Task: estimate the rev-vdW-DF2 result for the reaction MoI4* + SiH3* → MoI3* + SiH3I* on Si-terminated hexagonal MoSi2(10-11) (remark: this method puts whole depositions too far uphill; the surface itself rearranges).
Answer: reaction energy (each species adsorbed separately) 0.68 eV

Task: estimate the optB88-vdW//rev-vdW-DF2 result for HCOOH* → CHOH* + O* on Mo(110) with 6.2 × 10¹⁴ O atoms/cm² present beforehand (1.12 nm² cell) (remark: the same calculation in rev-vdW-DF2 missed its lab check on clean surfaces' barriers; the layer rearranges into a higher form than its reference, and a lower one may exist; the barrier may be too high, as the path starts above the reactants' lowest state).
Answer: activation barrier from the adsorbed reactant 0.35 eV

Q: What does one-shot HSE06 on r²SCAN+rVV10 orbitals and geometries give for a freestanding ZrO2 membrane with (-111) faces and 3 cation layers, derived from the monoclinic P21/c polymorph (with 4 H2O taken up on each face per 44 Å² cell) (remark: the same calculation in r2SCAN+rVV10 missed its lab check)?
A: The surface energy (mean of both faces, relative to the crystal and free H2O at 0 K) is -0.3 J/m2 and the energy change from the bare film (per H2O taken up, negative if favorable) is -0.917 eV.

Task: estimate the r²SCAN+rVV10 result for Ge-doped polar orthorhombic (Pca2_1) ZrO2 with Ge on 3.12% of the cation sites and uncompensated vacancies on 1.56% of the O sites (stress-free, one quasi-random Zr31GeO63 cell, uniform polarization reversal through the tetragonal structure) (remark: not checked against measurements).
Answer: switching barrier 33.6 meV per formula unit, energy of the reversed state relative to the start, with the dopants left in place 26.2 meV per formula unit and spontaneous polarization (half the charge switched along c) 47.3 μC/cm²

Task: estimate the r2SCAN result for an O atom (bonded to 1 In, 1 Ga and 2 Zn at 1.95 to 2.10 Å) in amorphous InGaZnO4 (defect-free, quenched sample 1) (remark: such values missed their lab check; a learned potential made the glass).
Answer: quadrupole coupling C_Q of ¹⁷O -1.80 MHz and field-gradient asymmetry η 0.77

Task: estimate the ωB97M-V//ωB97X-D3(BJ) result for dissociative electron attachment to gas-phase TaOCl yielding TaO⁻ + Cl (remark: not checked against measurements; a ground state's spin is unsure; spin-contaminated; lacks the spin-orbit correction).
Answer: thermochemical threshold energy at 0 K 3.53 eV

Q: What does DD-RSH-CAM give for substitutional germanium on the lithium site (Ge_{Li}) in ferroelectric LiTaO3?
A: The transition level above valence band (+3/+1) is 4.94 eV and the transition level below conduction band (+3/+1) is 1.68 eV.

Task: estimate the DD-PBE0 on HSE06 geometries result for the chlorine–hydrogen complex (Cl_{C}–H_{i}) in 4H-SiC (4H polytype, charge +1, spin 1/2, on the quasi-cubic site of C, about C1 symmetry, nucleus: Si with 3 C at 1.83 Å, 1 Cl at 2.51 Å and 2 Si at 2.61 to 2.62 Å, with the most spin) (remark: the isotropic part lacks core polarization).
Answer: isotropic ²⁹Si hyperfine coupling a -122 MHz and axial ²⁹Si hyperfine coupling b (A∥ = a + 2b) -48.1 MHz